Simulation summary

When tetragonal Ba2OSc2Sn2 [I4/mmm, no. 139] is calculated with LAK (remark: doubtful: so small a gap may close between the k-points), the optical absorption threshold at 10 per micron is 0.572 eV, the optical reflectance for 589 nm light is 38.82 %, the n at 589 nm is 3.089, the absorption index k at 589 nm is 1.864, the n at 193 nm is 1.259 and the absorption index k at 193 nm is 1.681. When trigonal ordered In0.5Al0.5BN2 [P3m1, no. 156] is calculated with GW (G0W0@r²SCAN), the optical absorption threshold at 10 per micron is 4.489 eV, the optical reflectance for 589 nm light is 17.47 %, the n at 589 nm is 2.435, the absorption index k at 589 nm is 0.050, the n at 193 nm is 2.559 and the absorption index k at 193 nm is 0.503. We ran PBEsol on monoclinic tricalcium tungstate (Ca3WO6) [P21/c, no. 14] (+1.2% uniaxial strain along [100]) and found that its optical absorption threshold at 10 per micron is 3.611 eV, its optical reflectance for 589 nm light is 16.44 %, its n at 589 nm is 2.364, its absorption index k at 589 nm is 0.000, its n at 193 nm is 1.952 and its absorption index k at 193 nm is 0.323. We ran rev-vdW-DF2 on AuCl3 [P21/c] (+0.75% biaxial strain in the (001) plane) and found that its optical absorption threshold at 10 per micron is 1.542 eV, its optical reflectance for 589 nm light is 27.60 %, its n at 589 nm is 2.213, its absorption index k at 589 nm is 1.379, its n at 193 nm is 2.008 and its absorption index k at 193 nm is 0.259. When monoclinic La2LiO6Ru [P21/c, no. 14] (+1.2% biaxial strain in the (001) plane) is calculated with r2SCAN, the optical absorption threshold at 10 per micron is 2.342 eV, the optical reflectance for 589 nm light is 24.57 %, the n at 589 nm is 2.962, the absorption index k at 589 nm is 0.103, the n at 193 nm is 2.256 and the absorption index k at 193 nm is 1.175. When Cd3HgS4 [Amm2] (+1.5% biaxial strain in the (010) plane) is calculated with v2-sregTM, the optical absorption threshold at 10 per micron is 2.404 eV, the optical reflectance for 589 nm light is 20.98 %, the n at 589 nm is 2.640, the absorption index k at 589 nm is 0.337, the n at 193 nm is 2.195 and the absorption index k at 193 nm is 1.541. When monoclinic CdLi2S2Se2Si [Pm, no. 6] is calculated with BEEF-vdW, the optical absorption threshold at 10 per micron is 2.990 eV, the optical reflectance for 589 nm light is 20.27 %, the n at 589 nm is 2.637, the absorption index k at 589 nm is 0.025, the n at 193 nm is 2.389 and the absorption index k at 193 nm is 1.307. When tetragonal CuGa2PSe2 [I-4m2, no. 119] (on the lattice of CuGa2AsSe2) is calculated with r2SCAN, the optical absorption threshold at 10 per micron is 1.722 eV, the optical reflectance for 589 nm light is 28.91 %, the n at 589 nm is 3.163, the absorption index k at 589 nm is 0.682, the n at 193 nm is 2.134 and the absorption index k at 193 nm is 2.269. When K2HfBr5I [I4mm] (on the lattice of Tl2HfBr5I) is calculated with rev-vdW-DF2, the optical absorption threshold at 10 per micron is 2.916 eV, the optical reflectance for 589 nm light is 15.26 %, the n at 589 nm is 2.282, the absorption index k at 589 nm is 0.000, the n at 193 nm is 2.374 and the absorption index k at 193 nm is 0.810. When orthorhombic ordered Sn0.75Ge0.25O2 [Immm, no. 71] (-2.4% biaxial strain in the (001) plane, other dimensions held) is calculated with HSE06, the optical absorption threshold at 10 per micron is 5.755 eV, the optical reflectance for 589 nm light is 8.885 %, the n at 589 nm is 1.849, the absorption index k at 589 nm is 0.000, the n at 193 nm is 2.048 and the absorption index k at 193 nm is 0.206. When tetragonal sodium hydrogen selenide (NaHSe) [P4/nmm, no. 129] is calculated with LDA, the optical absorption threshold at 10 per micron is 4.051 eV, the optical reflectance for 589 nm light is 15.24 %, the n at 589 nm is 2.281, the absorption index k at 589 nm is 0.000, the n at 193 nm is 2.046 and the absorption index k at 193 nm is 2.239. We ran r2SCAN on orthorhombic BeCd3S3Te [Amm2, no. 38] and found that its optical absorption threshold at 10 per micron is 3.214 eV, its optical reflectance for 589 nm light is 20.60 %, its n at 589 nm is 2.656, its absorption index k at 589 nm is 0.121, its n at 193 nm is 2.123 and its absorption index k at 193 nm is 1.885. When tetragonal lutetium orthophosphate (LuPO4) [I41/amd, no. 141] (on the lattice of LuSbO4) is calculated with r2SCAN, the optical absorption threshold at 10 per micron is 5.901 eV, the optical reflectance for 589 nm light is 8.260 %, the n at 589 nm is 1.807, the absorption index k at 589 nm is 0.000, the n at 193 nm is 2.386 and the absorption index k at 193 nm is 0.542. We ran r2SCAN on monoclinic Cd2PbRb2Se4 [C2/m, no. 12] (at 4 GPa) and found that its optical absorption threshold at 10 per micron is 2.934 eV, its optical reflectance for 589 nm light is 23.76 %, its n at 589 nm is 2.902, its absorption index k at 589 nm is 0.005, its n at 193 nm is 1.883 and its absorption index k at 193 nm is 1.790. We ran r2SCAN on InGa3AsSb3 [Amm2] (on the lattice of InAl3AsSb3) and found that its optical absorption threshold at 10 per micron is 1.498 eV, its optical reflectance for 589 nm light is 42.24 %, its n at 589 nm is 4.150, its n at 193 nm is 0.866 and its absorption index k at 193 nm is 2.323. When cubic Pb3S4Zn [P-43m, no. 215] (on the lattice of Pb3ZnSe4) is calculated with HSE06, the optical absorption threshold at 10 per micron is 2.538 eV, the optical reflectance for 589 nm light is 22.48 %, the n at 589 nm is 2.804, the absorption index k at 589 nm is 0.003, the n at 193 nm is 0.909 and the absorption index k at 193 nm is 1.678.